Simulation summary

orthorhombic MnFeB3 (0 0 1) (Cmcm, no. 63), 7.4 Å film | HSE06 | magnetic moment 1.02 μB per atom